{"formula": "Ta4GaGeC2", "sg": "#187", "xc": "DFT-r2SCAN", "intensity reflection coefficient at 450 nm [%]": 44, "intensity reflection coefficient at 550 nm [%]": 47, "intensity reflection coefficient at 633 nm [%]": 52, "intensity reflection coefficient at 650 nm [%]": 52}
{"formula": "SmCoGa4", "sg": "Cmcm", "xc": "DFT-r2SCAN", "intensity reflection coefficient at 450 nm [%]": 58, "intensity reflection coefficient at 550 nm [%]": 58, "intensity reflection coefficient at 633 nm [%]": 55, "intensity reflection coefficient at 650 nm [%]": 56}
{"formula": "Mg4RhSn2", "sg": "#65", "xc": "DFT-r2SCAN", "intensity reflection coefficient at 450 nm [%]": 50, "intensity reflection coefficient at 550 nm [%]": 50, "intensity reflection coefficient at 633 nm [%]": 55, "intensity reflection coefficient at 650 nm [%]": 55}
{"formula": "FeIr8", "sg": "#139", "xc": "DFT-r2SCAN", "intensity reflection coefficient at 450 nm [%]": 74, "intensity reflection coefficient at 550 nm [%]": 74, "intensity reflection coefficient at 633 nm [%]": 74, "intensity reflection coefficient at 650 nm [%]": 75}
{"formula": "Hf5Ga2Bi", "sg": "#140", "xc": "DFT-r2SCAN", "intensity reflection coefficient at 450 nm [%]": 42, "intensity reflection coefficient at 550 nm [%]": 45, "intensity reflection coefficient at 633 nm [%]": 47, "intensity reflection coefficient at 650 nm [%]": 47}
{"formula": "NbCoRhCu", "sg": "#216", "xc": "DFT-r2SCAN", "intensity reflection coefficient at 450 nm [%]": 59, "intensity reflection coefficient at 550 nm [%]": 55, "intensity reflection coefficient at 633 nm [%]": 57, "intensity reflection coefficient at 650 nm [%]": 57}
{"formula": "Ca2PdAu3", "sg": "#25", "xc": "DFT-r2SCAN", "intensity reflection coefficient at 450 nm [%]": 43, "intensity reflection coefficient at 550 nm [%]": 41, "intensity reflection coefficient at 633 nm [%]": 44, "intensity reflection coefficient at 650 nm [%]": 46}
{"formula": "VMnRh4Ga2", "sg": "#123", "xc": "DFT-r2SCAN", "intensity reflection coefficient at 450 nm [%]": 49, "intensity reflection coefficient at 550 nm [%]": 53, "intensity reflection coefficient at 633 nm [%]": 53, "intensity reflection coefficient at 650 nm [%]": 52}
{"formula": "TiRh6Ge", "sg": "#123", "xc": "DFT-r2SCAN", "intensity reflection coefficient at 450 nm [%]": 69, "intensity reflection coefficient at 550 nm [%]": 67, "intensity reflection coefficient at 633 nm [%]": 67, "intensity reflection coefficient at 650 nm [%]": 66}
{"formula": "Ti2NiPt", "sg": "Pmmn", "xc": "DFT-r2SCAN", "intensity reflection coefficient at 450 nm [%]": 53, "intensity reflection coefficient at 550 nm [%]": 51, "intensity reflection coefficient at 633 nm [%]": 55, "intensity reflection coefficient at 650 nm [%]": 55}
{"formula": "CuAg4Au4", "sg": "#139", "xc": "DFT-r2SCAN", "intensity reflection coefficient at 450 nm [%]": 49, "intensity reflection coefficient at 550 nm [%]": 75, "intensity reflection coefficient at 633 nm [%]": 91, "intensity reflection coefficient at 650 nm [%]": 92}
{"formula": "Sc2Zn2Sn", "sg": "#127", "xc": "DFT-r2SCAN", "intensity reflection coefficient at 450 nm [%]": 49, "intensity reflection coefficient at 550 nm [%]": 50, "intensity reflection coefficient at 633 nm [%]": 53, "intensity reflection coefficient at 650 nm [%]": 54}
{"formula": "HfVN", "sg": "#129", "xc": "DFT-r2SCAN", "intensity reflection coefficient at 450 nm [%]": 44, "intensity reflection coefficient at 550 nm [%]": 40, "intensity reflection coefficient at 633 nm [%]": 41, "intensity reflection coefficient at 650 nm [%]": 41}
{"formula": "Sc8Si3Te4S", "sg": "R-3m", "xc": "DFT-r2SCAN", "intensity reflection coefficient at 450 nm [%]": 38, "intensity reflection coefficient at 550 nm [%]": 36, "intensity reflection coefficient at 633 nm [%]": 43, "intensity reflection coefficient at 650 nm [%]": 44}
{"formula": "La2Ni4ZnAs3", "sg": "P-4m2", "xc": "DFT-r2SCAN", "intensity reflection coefficient at 450 nm [%]": 43, "intensity reflection coefficient at 550 nm [%]": 44, "intensity reflection coefficient at 633 nm [%]": 42, "intensity reflection coefficient at 650 nm [%]": 43}
{"formula": "Pr2WC2", "sg": "#136", "xc": "DFT-r2SCAN", "intensity reflection coefficient at 450 nm [%]": 42, "intensity reflection coefficient at 550 nm [%]": 45, "intensity reflection coefficient at 633 nm [%]": 48, "intensity reflection coefficient at 650 nm [%]": 49}
{"formula": "LaPtIn4", "sg": "#63", "xc": "DFT-r2SCAN", "intensity reflection coefficient at 450 nm [%]": 58, "intensity reflection coefficient at 550 nm [%]": 60, "intensity reflection coefficient at 633 nm [%]": 62, "intensity reflection coefficient at 650 nm [%]": 63}
{"formula": "Ba2Pd2Sn", "sg": "Fdd2", "xc": "DFT-r2SCAN", "intensity reflection coefficient at 450 nm [%]": 41, "intensity reflection coefficient at 550 nm [%]": 49, "intensity reflection coefficient at 633 nm [%]": 58, "intensity reflection coefficient at 650 nm [%]": 58}
{"formula": "Ca3Pd9AuB2", "sg": "#164", "xc": "DFT-r2SCAN", "intensity reflection coefficient at 450 nm [%]": 56, "intensity reflection coefficient at 550 nm [%]": 58, "intensity reflection coefficient at 633 nm [%]": 59, "intensity reflection coefficient at 650 nm [%]": 59}
{"formula": "Cu2AgAu9", "sg": "P4/mmm", "xc": "DFT-r2SCAN", "intensity reflection coefficient at 450 nm [%]": 46, "intensity reflection coefficient at 550 nm [%]": 57, "intensity reflection coefficient at 633 nm [%]": 80, "intensity reflection coefficient at 650 nm [%]": 84}
{"formula": "Sc8CTe4Se3", "sg": "R-3m", "xc": "DFT-r2SCAN", "intensity reflection coefficient at 450 nm [%]": 27, "intensity reflection coefficient at 550 nm [%]": 25, "intensity reflection coefficient at 633 nm [%]": 32, "intensity reflection coefficient at 650 nm [%]": 34}
{"formula": "Mg4In3Ga2", "sg": "#12", "xc": "DFT-r2SCAN", "intensity reflection coefficient at 450 nm [%]": 79, "intensity reflection coefficient at 550 nm [%]": 78, "intensity reflection coefficient at 633 nm [%]": 73, "intensity reflection coefficient at 650 nm [%]": 73}
{"formula": "Zr4CON2", "sg": "#10", "xc": "DFT-r2SCAN", "intensity reflection coefficient at 450 nm [%]": 47, "intensity reflection coefficient at 550 nm [%]": 74, "intensity reflection coefficient at 633 nm [%]": 78, "intensity reflection coefficient at 650 nm [%]": 79}
{"formula": "La2Ag5Zn12", "sg": "#166", "xc": "DFT-r2SCAN", "intensity reflection coefficient at 450 nm [%]": 62, "intensity reflection coefficient at 550 nm [%]": 67, "intensity reflection coefficient at 633 nm [%]": 65, "intensity reflection coefficient at 650 nm [%]": 65}
{"formula": "NiCu5Ga2", "sg": "Pbam", "xc": "DFT-r2SCAN", "intensity reflection coefficient at 450 nm [%]": 59, "intensity reflection coefficient at 550 nm [%]": 62, "intensity reflection coefficient at 633 nm [%]": 61, "intensity reflection coefficient at 650 nm [%]": 63}
{"formula": "LaCuON", "sg": "P4/nmm", "xc": "DFT-r2SCAN", "intensity reflection coefficient at 450 nm [%]": 25, "intensity reflection coefficient at 550 nm [%]": 23, "intensity reflection coefficient at 633 nm [%]": 20, "intensity reflection coefficient at 650 nm [%]": 22}
{"formula": "Y2CBi", "sg": "R-3m", "xc": "DFT-r2SCAN", "intensity reflection coefficient at 450 nm [%]": 49, "intensity reflection coefficient at 550 nm [%]": 52, "intensity reflection coefficient at 633 nm [%]": 51, "intensity reflection coefficient at 650 nm [%]": 51}
{"formula": "Zr2ZnSi", "sg": "#38", "xc": "DFT-r2SCAN", "intensity reflection coefficient at 450 nm [%]": 43, "intensity reflection coefficient at 550 nm [%]": 46, "intensity reflection coefficient at 633 nm [%]": 49, "intensity reflection coefficient at 650 nm [%]": 49}
{"formula": "BaAu4In2Al", "sg": "#166", "xc": "DFT-r2SCAN", "intensity reflection coefficient at 450 nm [%]": 69, "intensity reflection coefficient at 550 nm [%]": 67, "intensity reflection coefficient at 633 nm [%]": 64, "intensity reflection coefficient at 650 nm [%]": 65}
{"formula": "Sr2NiAuP2", "sg": "#187", "xc": "DFT-r2SCAN", "intensity reflection coefficient at 450 nm [%]": 30, "intensity reflection coefficient at 550 nm [%]": 38, "intensity reflection coefficient at 633 nm [%]": 34, "intensity reflection coefficient at 650 nm [%]": 34}
{"formula": "Ti5Al2C2N", "sg": "R-3m", "xc": "DFT-r2SCAN", "intensity reflection coefficient at 450 nm [%]": 50, "intensity reflection coefficient at 550 nm [%]": 50, "intensity reflection coefficient at 633 nm [%]": 48, "intensity reflection coefficient at 650 nm [%]": 48}
{"formula": "W5RuPt4", "sg": "P4/mmm", "xc": "DFT-r2SCAN", "intensity reflection coefficient at 450 nm [%]": 60, "intensity reflection coefficient at 550 nm [%]": 61, "intensity reflection coefficient at 633 nm [%]": 60, "intensity reflection coefficient at 650 nm [%]": 60}